DFT results

r2SCAN+rVV10 predicts that a (101)-oriented tetragonal ordered In₀.₇₅Ga₀.₂₅Sb surface [I4̄2m, No. 121] (Sb termination above In and, on the other side, In termination above Sb) has a mean E_surf of 0.82 J m⁻² and a mean tensile surface stress averaged over in-plane directions of 1.6 N/m. hybrid DFT (HSE06) predicts that a (210)-oriented zinc-blende MgS surface (a half-occupied layer of S termination above Mg, from the bulk band edges) has an electron affinity χ of 2.9 eV. r2SCAN with HSE06 band edges predicts that the Beᵢ defect in tetragonal ordered BeTe₀.₆Se₀.₄ [I4̄m2, No. 119] (in the growth that favours it most) (remark: further charges may be stable) has a formation energy ΔEf with the Fermi level at the center of the bandgap of 3.57 eV. DFT (r2SCAN) predicts that the (100) surface of Fe2Pt3 [Fdd2] (ending in Pt over Fe) has a half the trace of the surface stress tensor (tensile positive) of 2.3 N/m. r2SCAN with HSE06 band edges predicts that interstitial H in Li2PtH6 [Fm-3m] has a (+/0) CTL above the VBM of 2.58 eV and a (+/0) CTL below the CBM of 1.32 eV. DFT (r2SCAN) predicts that a (101)-oriented tetragonal Rh₂HoSi₂ surface [I4/mmm, No. 139] (Rh termination above Si) has a WF of 4.8 eV. DFT (r2SCAN) gives a (101)-oriented monoclinic Zr₃Sc₂C₄ surface [C2/m, No. 12] (Zr3Sc2C4 termination above Zr3Sc2C4) a WF of 3.5 eV. DFT (r2SCAN) gives a (100)-oriented cubic ordered Mg₀.₂₅Cd₀.₇₅O surface [P4̄3m, No. 215] (a half-occupied layer of Cd termination above 2 O) a half the trace of the surface stress tensor (tensile positive) of -0.8 N/m. r2SCAN+rVV10 with HSE06 band edges gives the V_Se defect in orthorhombic AgLaSrSe₂S [Cmcm, No. 63] (remark: further charges may be stable) a (2+/+) CTL above the VBM of 0.98 eV, a (2+/+) CTL below the CBM of 1.33 eV, a (+/0) CTL above the VBM of 1.34 eV and a (+/0) CTL below the CBM of 0.97 eV. hybrid DFT (HSE06) predicts that F on O's site in Sr3Ge2B6O16 [P-1] (site 2i at 0.19 0.32 0.99) has a (+/-) CTL above the VBM of 4.75 eV and a (+/-) CTL below the CBM of 1.86 eV. r2SCAN+rVV10 with HSE06 band edges gives the Nb_W defect in orthorhombic ordered W₀.₅Mo₀.₅S₂ [Cmm2, No. 35] (in the growth that favours it most) a formation energy ΔEf with the Fermi level at the center of the bandgap of -0.49 eV. r2SCAN with HSE06 band edges predicts that the Ca_Ti defect in orthorhombic TiCaO₃ [Pnma, No. 62] (remark: further charges may be stable; By its imaginary polar vibration the perfect crystal would distort at 0 K, and these numbers are for the undistorted form) has a no-phonon line energy for electron trapping by the defect in charge state -1 of 3.03 eV, a lattice relaxation energy for electron capture by the -1 charge state of 1.30 eV, a mean phonon energy of the q → q − 1 electron-capture transition with q = -1 of 63 meV, a lower bound on the Huang–Rhys factor S for electron capture in charge state -1 of 20.6, a classical electron capture barrier for charge state -1 of 0.58 eV and an Eem (radiative e⁻ capture, initial charge -1) of 1.73 eV. r2SCAN with HSE06 band edges gives the V_Te defect in monoclinic MgCu₂SiTeSe₃ [Cm, No. 8] (remark: further charges may be stable) a no-phonon line energy for electron trapping by the defect in charge state +1 of 1.36 eV, a lattice relaxation energy for electron capture by the +1 charge state of 0.64 eV, an Eem (radiative e⁻ capture, initial charge +1) of 0.71 eV and a PL FWHM (300 K, electron capture, initial charge +1) of 0.45 eV. r2SCAN+rVV10 with HSE06 band edges gives the C_N defect in monoclinic La₄N₂Se₃ [C2/c, No. 15] a ZPL position for hole capture by a center of charge -1 of 1.36 eV, a lattice reorganization energy λ (h⁺ capture, initial q = -1) of 0.41 eV, a mean energy of the phonons coupled to hole capture by a centre of charge -1 of 30 meV, a lower limit of the Huang-Rhys parameter for hole capture at q = -1 of 13.4, a classical hole capture barrier from the configuration coordinate diagram (initial charge -1) of 0.56 eV and a vertical emission energy for radiative hole capture by the -1 state of 0.95 eV. r2SCAN with HSE06 band edges predicts that trigonal Mo₃InLiO₈ [P3m1, No. 156] (remark: only lower bounds) has a p-type pinning level above the valence band edge of 0.41 eV and an n-type doping limit below the CBM of 0.09 eV. r2SCAN with HSE06 band edges predicts that the Ni_Te defect in monoclinic CaTe₂O₅ [P2₁/c, No. 14] (site 4e at 0.35 0.14 0.49, in the growth that favours it most) has a formation energy ΔEf with the Fermi level at the center of the bandgap of 1.69 eV.